Calculated properties

| Crystal | Symmetry | Case | Theory | Result | observed |
|---|---|---|---|---|---|
| Li3AlP2 | Ibam, No. 72 | - | DFT (r2SCAN) | frequency of the lowest Γ-point optical mode (negative values denote imaginary frequencies) -28.75 1/cm | - |
| ScRhNiCd | F-43m, No. 216 | - | DFT (r2SCAN) | frequency of the lowest Γ-point optical mode (negative values denote imaginary frequencies) 145.3 1/cm | - |
| In2GaBP4 | Pmm2 | - | DFT (PBEsol) | frequency of the lowest Γ-point optical mode (negative values denote imaginary frequencies) 64.22 1/cm; average κ_L at 300 K 17.65 W/mK; directionally averaged lattice thermal conductivity at 300 K without isotope scattering 17.86 W/mK | - |
| silver tetracyanoborate (AgBC4N4) | P-43m, No. 215 | ε_[001] = -1%, uniaxial | DFT (PBEsol) | frequency of the lowest Γ-point optical mode (negative values denote imaginary frequencies) 53.51 1/cm; ⟨ε_∞⟩ 2.634; long-wavelength refractive index n_∞ averaged over polarisation directions 1.623; birefringence n_∥ − n_⊥ relative to the optic axis -0.007 | - |
| CdSnS2 | R-3m, No. 166 | - | DFT (r2SCAN) | frequency of the lowest Γ-point optical mode (negative values denote imaginary frequencies) 41.21 1/cm | - |
| Hf3S2SeTe3 | R3 | -2% biaxial strain in the (0001) plane | r²SCAN+D3(BJ) | frequency of the lowest Γ-point optical mode (negative values denote imaginary frequencies) 65.72 1/cm | - |
| Zr2PdSb3 | P-4m2 | +3% biaxial strain in the (001) plane, other dimensions held | DFT (r2SCAN) | frequency of the lowest Γ-point optical mode (negative values denote imaginary frequencies) 52.49 1/cm | - |
| Fe4ZrSi3 | P4/mmm, No. 123 | - | HISS | frequency of the lowest Γ-point optical mode (negative values denote imaginary frequencies) 191.6 1/cm | - |
| PdPt3Te4 | C2/m, No. 12 | - | DFT (r2SCAN) | frequency of the lowest Γ-point optical mode (negative values denote imaginary frequencies) 40.80 1/cm | - |
| SrMg2Bi2 | P-3m1, No. 164 | - | DFT (r2SCAN) | frequency of the lowest Γ-point optical mode (negative values denote imaginary frequencies) 56.36 1/cm | - |
| Zn4AsPN6 | Cm, No. 8 | - | MACE-MPA-0 (machine-learned potential) | frequency of the lowest Γ-point optical mode (negative values denote imaginary frequencies) 122.3 1/cm | - |
| Sc4La3BiO12 | P1 | -1% biaxial strain in the (001) plane | DFT (r2SCAN) | frequency of the lowest Γ-point optical mode (negative values denote imaginary frequencies) 39.20 1/cm; ⟨ε_∞⟩ 4.888; long-wavelength refractive index n_∞ averaged over polarisation directions 2.211 | - |
| B2 TiRu | Pm-3m | -3% uniaxial strain along [111] | hybrid DFT (HSE06) | frequency of the lowest Γ-point optical mode (negative values denote imaginary frequencies) 230.1 1/cm | - |
| Mg3Zn2S5 | R-3m, No. 166 | - | DFT (PBEsol) | frequency of the lowest Γ-point optical mode (negative values denote imaginary frequencies) 67.74 1/cm | - |
| Cu7Si | Fm-3m, No. 225 | ε_[110] = -0.5%, uniaxial | hybrid DFT (HSE06) | frequency of the lowest Γ-point optical mode (negative values denote imaginary frequencies) 80.45 1/cm | - |
| Li2H4O2BrI | Pmm2 | +1% uniaxial strain along [001], other dimensions held | DFT-LDA | frequency of the lowest Γ-point optical mode (negative values denote imaginary frequencies) 47.20 1/cm; ⟨ε_∞⟩ 3.396; long-wavelength refractive index n_∞ averaged over polarisation directions 1.843 | - |
| GeRu2O6 | P-31m | - | DFT (r2SCAN) | frequency of the lowest Γ-point optical mode (negative values denote imaginary frequencies) 94.53 1/cm | - |
| Mg2ZrN2 | P-3m1, No. 164 | - | PET-OMat-S (machine-learned potential) | frequency of the lowest Γ-point optical mode (negative values denote imaginary frequencies) 161.1 1/cm | - |
| MgZr2C | P63/mmc | - | MACE-MPA-0 (machine-learned potential) | frequency of the lowest Γ-point optical mode (negative values denote imaginary frequencies) 31.82 1/cm | - |
| MgHg2S3 | Cc, No. 9 | ε_[010] = +2.4%, uniaxial | MACE-MPA-0 (machine-learned potential) | frequency of the lowest Γ-point optical mode (negative values denote imaginary frequencies) 27.05 1/cm | - |
| Cu3TaSSe3 | R3m | - | DFT (PBEsol) | frequency of the lowest Γ-point optical mode (negative values denote imaginary frequencies) 75.65 1/cm; average κ_L at 300 K 5.622 W/mK; phonon thermal conductivity κ_ph in the plane normal to c at 300 K 5.599 W/mK; phonon thermal conductivity along the c-axis at 300 K 5.668 W/mK; directionally averaged lattice thermal conductivity at 300 K without isotope scattering 5.684 W/mK | - |
| Pb3CdS4 | R-3m, No. 166 | - | DFT (r2SCAN) | frequency of the lowest Γ-point optical mode (negative values denote imaginary frequencies) 37.76 1/cm | - |
| Hf2SnSb3 | P-4m2, No. 115 | +2.25% (100) biaxial strain | PET-OMAD-S (machine-learned potential) | frequency of the lowest Γ-point optical mode (negative values denote imaginary frequencies) 61.83 1/cm | - |
| Be2SnSiP4 | I-4, No. 82 | +3% (001) biaxial strain | DFT (r2SCAN) | frequency of the lowest Γ-point optical mode (negative values denote imaginary frequencies) 141.8 1/cm; ⟨ε_∞⟩ 9.354; long-wavelength refractive index n_∞ averaged over polarisation directions 3.058 | - |
| Sn3Si7 | I-4m2, No. 119 | 1 GPa | PET-OMAD-S (machine-learned potential) | frequency of the lowest Γ-point optical mode (negative values denote imaginary frequencies) 14.75 1/cm | - |
| LiBaOH | P4/nmm, No. 129 | - | MACE-MPA-0 (machine-learned potential) | frequency of the lowest Γ-point optical mode (negative values denote imaginary frequencies) 74.21 1/cm | - |
| Cu2Al2SeS3 | C2, No. 5 | - | DFT (PBEsol) | frequency of the lowest Γ-point optical mode (negative values denote imaginary frequencies) 72.52 1/cm | - |
| Na2POF5 | Imm2, No. 44 | - | DFT (r2SCAN) | frequency of the lowest Γ-point optical mode (negative values denote imaginary frequencies) -80.56 1/cm; ⟨ε_∞⟩ 1.757; long-wavelength refractive index n_∞ averaged over polarisation directions 1.325 | - |
| Mg2Zn2SeTe3 | P-4m2, No. 115 | fixed Cd2Zn2SeTe3 cell | DFT-LDA | frequency of the lowest Γ-point optical mode (negative values denote imaginary frequencies) 39.18 1/cm | - |
| 9R perovskite barium metasilicate | - | uniaxial [1-100] strain of -4.5%, laterally clamped | DFT (PBEsol) | frequency of the lowest Γ-point optical mode (negative values denote imaginary frequencies) 112.9 1/cm; ⟨ε_∞⟩ 4.008; long-wavelength refractive index n_∞ averaged over polarisation directions 2.002 | unstrained BaSiO3 (P212121): refractive index = 1.67 |
| ZnBi2TiO6 | R3 | - | r²SCAN+D3(BJ)-ATM | frequency of the lowest Γ-point optical mode (negative values denote imaginary frequencies) 84.89 1/cm; ⟨ε_∞⟩ 6.111; long-wavelength refractive index n_∞ averaged over polarisation directions 2.472; birefringence n_∥ − n_⊥ relative to the optic axis -0.140 | - |
| InAl3P4 | P3m1, No. 156 | +2.25% [0001]/[1-100] shear strain | DFT (PBEsol) | frequency of the lowest Γ-point optical mode (negative values denote imaginary frequencies) 55.87 1/cm; ⟨ε_∞⟩ 8.877; long-wavelength refractive index n_∞ averaged over polarisation directions 2.979 | - |